compound	case	functional	remark	result
bare Cu(111)	Cl atom (in Cl4Mo; bonded to Mo, and to Cu of the surface; one of 2 alike) of the adsorbed product of the step MoCl5 → MoCl4* + Cl*, coverage 1.14 per nm²	r2SCAN ΔSCF on r2SCAN+rVV10 geometries	not checked against measurements; the product may have lower forms	core-level Cl 2p3/2 binding-energy shift (relative to Cl bonded to H in gaseous HCl, after adding the adsorbate-free surface's work function) -4.23 eV; initial-state part of the Cl 2p3/2 shift (relative to Cl bonded to H in gaseous HCl, after adding the adsorbate-free surface's work function) -0.09 eV; final-state (screening) part of the Cl 2p3/2 shift (relative to Cl bonded to H in gaseous HCl, after adding the adsorbate-free surface's work function) -4.14 eV
α-cristobalite SiO2(101) with 4.9 Q³ silanols/nm²	Cl atom (in Cl2HHfO2; bonded to Hf; one of 2 alike) of the adsorbed product of the step O-HfCl3* + H2O2 → O-HfCl2(OOH)* + HCl (earlier: HfCl4 binds at O-H and loses Cl as HCl), areal coverage of 0.61 per square nanometer	HSE06 ΔSCF on r2SCAN+rVV10 geometries	not checked against measurements; the product may have lower forms	core-level Cl 2p3/2 binding-energy shift (relative to Cl bonded to Hf in gaseous HfCl4) -1.30 eV
pristine TiN(100)	Cl atom (in Cl3Hf; bonded to Hf, and to Ti of the surface; one of 3 alike) of the adsorbed product of the step HfCl4 → HfCl3* + Cl*, areal coverage of 0.86 per square nanometer	r2SCAN ΔSCF on r2SCAN+rVV10 geometries	not checked against measurements; the program warned about the relaxation's electronic state; the product may have lower forms	core-level Cl 2p3/2 binding-energy shift (relative to Cl bonded to Hf in gaseous HfCl4, after adding the adsorbate-free surface's work function) -3.54 eV; initial-state part of the Cl 2p3/2 shift (relative to Cl bonded to Hf in gaseous HfCl4, after adding the adsorbate-free surface's work function) -1.06 eV; final-state (screening) part of the Cl 2p3/2 shift (relative to Cl bonded to Hf in gaseous HfCl4, after adding the adsorbate-free surface's work function) -2.48 eV
CoSi2(111) without adsorbates, its outer trilayer consisting of one Co plane between two Si planes	Cl atom (bonded to Si; one of 2 alike) of intact adsorbed SiCl2, areal coverage of 0.91 per square nanometer	RPBE ΔSCF on r2SCAN+rVV10 geometries	not checked against measurements	core-level Cl 2p3/2 binding-energy shift (relative to Cl bonded to Si in gaseous SiCl2, after adding the adsorbate-free surface's work function) -2.05 eV
pristine RuAl(110)	Cl atom (bonded to W, and to Al and 2 Ru of the surface) of intact adsorbed WCl6, areal coverage of 1.00 per square nanometer	PBEsol ΔSCF on r2SCAN+rVV10 geometries	not checked against measurements; at best metastable, as a reacted form is lower	core-level Cl 2p3/2 binding-energy shift (relative to Cl bonded to W in gaseous WCl6, after adding the adsorbate-free surface's work function) -1.38 eV
bare Si(100), with buckled dimers (p(2×2))	Cl atom (bonded to Si of the surface; one of 2 alike) of reacted SnCl4 (split into Cl2Sn (on Si) and 2 × Cl (on Si)), coverage 0.85 per nm²	r2SCAN ΔSCF on r2SCAN+rVV10 geometries	not checked against measurements; other products may be lower	core-level Cl 2p3/2 binding-energy shift (relative to Cl bonded to Sn in gaseous SnCl4) -2.12 eV; initial-state part of the Cl 2p3/2 shift (relative to Cl bonded to Sn in gaseous SnCl4) -0.35 eV; final-state (screening) part of the Cl 2p3/2 shift (relative to Cl bonded to Sn in gaseous SnCl4) -1.77 eV
clean Ir(111) surface	Cl atom (bonded to 3 Ir of the surface; one of 2 alike) of the adsorbed product of the step TiCl3* → TiCl2* + Cl* (earlier: TiCl4 dissociates at its bond to Cl), areal coverage of 0.98 per square nanometer	RPBE ΔSCF on r2SCAN+rVV10 geometries	not checked against measurements; the product may have lower forms	core-level Cl 2p3/2 binding-energy shift (relative to Cl bonded to Ti in gaseous TiCl4, after adding the adsorbate-free surface's work function) -1.77 eV
clean Mo(110) surface	Cl atom (bonded to 3 Mo of the surface) of the adsorbed product of the step MoOCl4 → MoOCl3* + Cl*, areal coverage of 0.89 per square nanometer	r2SCAN ΔSCF on r2SCAN+rVV10 geometries	not checked against measurements; the product may have lower forms	core-level Cl 2p3/2 binding-energy shift (relative to Cl bonded to Mo in gaseous MoOCl4, after adding the adsorbate-free surface's work function) -1.77 eV; initial-state part of the Cl 2p3/2 shift (relative to Cl bonded to Mo in gaseous MoOCl4, after adding the adsorbate-free surface's work function) 0.65 eV; final-state (screening) part of the Cl 2p3/2 shift (relative to Cl bonded to Mo in gaseous MoOCl4, after adding the adsorbate-free surface's work function) -2.42 eV
F/a-Al2O3 at 7.2 F atoms nm⁻²	Cl atom (bonded to H, and to Al of the surface; donating an H bond to F) of intact adsorbed HCl, areal coverage of 0.90 per square nanometer	HSE06 ΔSCF on r2SCAN+rVV10 geometries	not checked against measurements; one small patch, and a learned potential made the glass; the surface is metastable, as it has a lower form; a bond of the surface opens	core-level Cl 2p3/2 binding-energy shift (relative to Cl bonded to H in gaseous HCl) -0.26 eV
clean NiSi(010) surface (indexed in Pnma with b as the shortest axis)	Cl atom (bonded to B, and to Si of the surface) of intact adsorbed BCl3, areal coverage of 0.89 per square nanometer	r2SCAN ΔSCF on r2SCAN+rVV10 geometries	not checked against measurements; the thin slab distorts; the surface is metastable, as it has a lower form; at best metastable, as a reacted form is lower	core-level Cl 2p3/2 binding-energy shift (relative to Cl bonded to B in gaseous BCl3, after adding the adsorbate-free surface's work function) -2.71 eV; initial-state part of the Cl 2p3/2 shift (relative to Cl bonded to B in gaseous BCl3, after adding the adsorbate-free surface's work function) 0.40 eV; final-state (screening) part of the Cl 2p3/2 shift (relative to Cl bonded to B in gaseous BCl3, after adding the adsorbate-free surface's work function) -3.11 eV
hydroxylated monoclinic HfO2(-111), with 2.3 terminal OH and 2.3 bridging OH per nm²	Cl atom (in Cl4Mo; bonded to Mo) of the adsorbed product of the step O-H* + MoCl5 → O-MoCl4* + HCl, coverage 0.76 per nm²	PBEsol ΔSCF on r2SCAN+rVV10 geometries	not checked against measurements; the product may have lower forms	core-level Cl 2p3/2 binding-energy shift (relative to Cl bonded to H in gaseous HCl) -4.04 eV
Ru(0001), with a quarter layer of O in hcp hollows (2×2)	Cl atom (bonded to 3 Ru of the surface) of the adsorbed product of the step MoO2Cl2 → MoO2Cl* + Cl*, coverage 0.99 per nm²	RPBE ΔSCF on r2SCAN+rVV10 geometries	not checked against measurements; the product may have lower forms	core-level Cl 2p3/2 binding-energy shift (relative to Cl bonded to Mo in gaseous MoO2Cl2, after adding the adsorbate-free surface's work function) -2.77 eV
clean Al(111) surface	Cl atom (bonded to Al of the surface) of reacted HCl (split into Cl (on Al) and H (on Al)), areal coverage of 0.91 per square nanometer	PBEsol ΔSCF on r2SCAN+rVV10 geometries	not checked against measurements; other products may be lower	core-level Cl 2p3/2 binding-energy shift (relative to Cl bonded to H in gaseous HCl, after adding the adsorbate-free surface's work function) -5.12 eV
bare NiAl(110)	Cl atom (bonded to Al and 2 Ni of the surface) of reacted Si2Cl6 (split into Cl5Si2 (on Ni) and Cl (on Al and Ni)), coverage 1.08 per nm²	RPBE ΔSCF on r2SCAN+rVV10 geometries	not checked against measurements; other products may be lower	core-level Cl 2p3/2 binding-energy shift (relative to Cl bonded to Si in gaseous Si2Cl6, after adding the adsorbate-free surface's work function) -2.77 eV
adsorbate-free (100) surface of Si0.5Ge0.5 with p(2×2)-ordered tilted dimers	Cl atom (bonded to Si of the surface) of reacted MoO2Cl2 (split into ClMoO2 (on Ge and Si) and Cl (on Si)), areal coverage of 0.82 per square nanometer	PBEsol ΔSCF on r2SCAN+rVV10 geometries	not checked against measurements; one random arrangement of the alloy; other products may be lower	core-level Cl 2p3/2 binding-energy shift (relative to Cl bonded to Mo in gaseous MoO2Cl2) -3.04 eV
hydroxylated cubic bixbyite Y2O3(111) (3.1 bridging OH/nm²)	Cl atom (in Cl3Hf; bonded to Hf, and to Y of the surface; accepting an H bond from O) of the adsorbed product of the step O-H* + HfCl4 → O-HfCl3* + HCl, areal coverage of 0.52 per square nanometer	r2SCAN ΔSCF on r2SCAN+rVV10 geometries	not checked against measurements; the product may have lower forms	core-level Cl 2p3/2 binding-energy shift (relative to Cl bonded to Hf in gaseous HfCl4) -3.97 eV; initial-state part of the Cl 2p3/2 shift (relative to Cl bonded to Hf in gaseous HfCl4) -2.94 eV; final-state (screening) part of the Cl 2p3/2 shift (relative to Cl bonded to Hf in gaseous HfCl4) -1.03 eV
hydroxylated m-ZrO2(-111) slab with 4.5 bridge-bonded OH per nm² of surface	Cl atom (bonded to Zr of the surface; accepting an H bond from O; one of 2 alike) of reacted SiH2Cl2 (split into SiH2 (on O) and 2 × Cl (on Zr)), areal coverage of 0.75 per square nanometer	r2SCAN ΔSCF on r2SCAN+rVV10 geometries	not checked against measurements; other products may be lower	core-level Cl 2p3/2 binding-energy shift (relative to Cl bonded to Si in gaseous SiH2Cl2) -4.21 eV; initial-state part of the Cl 2p3/2 shift (relative to Cl bonded to Si in gaseous SiH2Cl2) -2.40 eV; final-state (screening) part of the Cl 2p3/2 shift (relative to Cl bonded to Si in gaseous SiH2Cl2) -1.81 eV
hydroxylated rutile SnO2(110), with 4.7 terminal OH and 4.7 bridging OH per nm²	Cl atom (in ClMoO2; bonded to Mo) of the adsorbed product of the step O-H* + MoO2Cl2 → O-MoO2Cl* + HCl, areal coverage of 0.78 per square nanometer	HSE06 ΔSCF on r2SCAN+rVV10 geometries	not checked against measurements; the product may have lower forms	core-level Cl 2p3/2 binding-energy shift (relative to Cl bonded to Mo in gaseous MoO2Cl2) -2.22 eV
bare amorphous InGaZnO4 substrate	Cl atom (bonded to Mo, and to Zn of the surface) of intact adsorbed MoO2Cl2, areal coverage of 0.86 per square nanometer	HSE06 ΔSCF on r2SCAN+rVV10 geometries	not checked against measurements; one small patch, and a learned potential made the glass; partly dissociated, with a bond stretched by over 18%; at best metastable, as a reacted form is lower	core-level Cl 2p3/2 binding-energy shift (relative to Cl bonded to Mo in gaseous MoO2Cl2) -1.12 eV
pristine GaAs(110)	Cl atom (in ClMoO2; bonded to Mo) of the adsorbed product of the step MoO2Cl2 → MoO2Cl* + Cl*, areal coverage of 0.74 per square nanometer	HSE06 ΔSCF on r2SCAN+rVV10 geometries	not checked against measurements; the product may have lower forms; less sure, as electrons probably drifted into a level that the hole pulls down	core-level Cl 2p3/2 binding-energy shift (relative to Cl bonded to Mo in gaseous MoO2Cl2) -2.22 eV
AlN(10-10), with one OH on each top Al and one H on each top N	Cl atom (in ClMoO2; bonded to Mo) of the adsorbed product of the step O-H* + MoO2Cl2 → O-MoO2Cl* + HCl, coverage 1.08 per nm²	HSE06 ΔSCF on r2SCAN+rVV10 geometries	not checked against measurements; the surface is metastable, as it has a lower form; the product may have lower forms	core-level Cl 2p3/2 binding-energy shift (relative to Cl bonded to Mo in gaseous MoO2Cl2) -2.59 eV
bare W(110)	Cl atom (bonded to 3 W of the surface) of reacted ClF3 (split into Cl (on W) and 3 × F (on W)), coverage 0.88 per nm²	RPBE ΔSCF on r2SCAN+rVV10 geometries	not checked against measurements; other products may be lower	core-level Cl 2p3/2 binding-energy shift (relative to Cl bonded to 3 F in gaseous ClF3, after adding the adsorbate-free surface's work function) -8.13 eV
pristine hexagonal La2O3(0001)	Cl atom (in Cl3Hf; bonded to Hf) of the adsorbed product of the step HfCl4 → HfCl3* + Cl*, areal coverage of 0.83 per square nanometer	PBEsol ΔSCF on r2SCAN+rVV10 geometries	not checked against measurements; the product may have lower forms; a little less sure, as it converged slowly	core-level Cl 2p3/2 binding-energy shift (relative to Cl bonded to Hf in gaseous HfCl4) -3.42 eV
(0001) face of beta-Si3N4 bearing 6.0 NH2 and 6.0 NH species per square nanometre	Cl atom (in C3H7Cl2Si; bonded to Si; one of 2 alike) of the adsorbed product of the step N-H* + Si(nPr)Cl3 → N-Si(nPr)Cl2* + HCl, areal coverage of 0.67 per square nanometer	PBEsol ΔSCF on r2SCAN+rVV10 geometries	not checked against measurements; the product may have lower forms	core-level Cl 2p3/2 binding-energy shift (relative to Cl bonded to Si in gaseous Si(nPr)Cl3) -2.19 eV